DFT results

PBE run on WCuKN2 (P-4m2, No. 115) finished: theoretical band-gap energy = 0.00 eV
LDA run on MoSe2, 2D sheet finished: theoretical band-gap energy = 1.62 eV